Simulation summary

r2SCAN+rVV10 gives a 180° domain wall on the (010) plane of Pca2_1 HfO2 (with the tetragonal pattern reversed and the polar layers in register, which is locally Pbca, strained across the polar axis by 0% along a and -1.5% along b) (remark: not checked against measurements) an energy barrier for collective wall migration by one step (O remains in its cation tetrahedron) of 625.0 mJ/m², a threshold field Eth for barrierless rigid DW displacement at 0 K, O ions remaining in their cation tetrahedra of 37 MV/cm and a cross-wall polarization change (O staying in its cation tetrahedron) of 113.0 μC/cm².